First-principles data

We ran GGA-PBEsol on Zr substituting for Sn in NiAs-type PtSn (P63/mmc) (1 in 16) and found that its density of states N(E) averaged over approximately E_F ± 0.4 eV is 0.362 states/eV per atom. When Zr₅Ti₄Ir₄ (I4/m) is calculated with DFT-LDA, the density of states N(E) averaged over approximately E_F ± 0.4 eV is 1.048 states/eV per atom. We ran optB88-vdW on Zn substituting for As (next to 6 Zr) in HfZrSbAs (P-3m1) (1 in 8) and found that its density of states N(E) averaged over approximately E_F ± 0.4 eV is 0.435 states/eV per atom. When a neutral Sr monovacancy (site 2 of 2) in Sr₃FeCu₂O₉ (P3̄) (simulation box of 45 atoms) is calculated with r2SCAN meta-GGA, the density of states N(E) averaged over approximately E_F ± 0.4 eV is 0.488 states/eV per atom, the electron spin polarization in an energy window around E_F is -54.59 %, the total magnetization of the cell is 14.34 Bohr magnetons and the highest spin magnetic moment among all atomic sites is 2.396 Bohr magnetons. When a neutral Mg monovacancy (14-fold site) in Mg₄Zn₃ (P6/mmm) (simulation box of 42 atoms) is calculated with r2SCAN meta-GGA, the density of states N(E) averaged over approximately E_F ± 0.4 eV is 0.322 states/eV per atom. We ran HSE06 hybrid DFT on W substituting for Ti in MoSi2-type Ti2Pd (I4/mmm) (1 in 18) and found that its density of states N(E) averaged over approximately E_F ± 0.4 eV is 0.499 states/eV per atom. When NbW2S3Se3 (Cm) is calculated with rVV10, the density of states N(E) averaged over approximately E_F ± 0.4 eV is 0.357 states/eV per atom. When Zr₅AlSb₃ (P6₃/mcm) is calculated with HSEsol, the density of states N(E) averaged over approximately E_F ± 0.4 eV is 0.372 states/eV per atom. When Ir₃Rh₂Cu₂ (Imm2) is calculated with r2SCAN+D3(BJ), the density of states N(E) averaged over approximately E_F ± 0.4 eV is 1.016 states/eV per atom. We ran HSE06 hybrid DFT on Ba8Rh3Ag (R-3m) and found that its density of states N(E) averaged over approximately E_F ± 0.4 eV is 0.541 states/eV per atom. We ran HSE06 hybrid DFT on ScZrRuGa (P4mm) and found that its density of states N(E) averaged over approximately E_F ± 0.4 eV is 0.227 states/eV per atom. We ran HSE12s on a neutral Mn-on-Ta antisite in Ta3Mn (Pm-3n) (32-atom cell) (remark: doubtful: the cells may be in different spin or electronic states, so their differences needn't come from the stated change) and found that its density of states N(E) averaged over approximately E_F ± 0.4 eV is 0.698 states/eV per atom.